Computed values

crystal; case; method; energy of mixing from Sn4S5Se3 and Ge4S5Se3 as such sheets [meV/atom]
ordered Sn₀.₇₅Ge₀.₂₅S₁.₂₅Se₀.₇₅; two-dimensional crystal; PBEsol; 9.869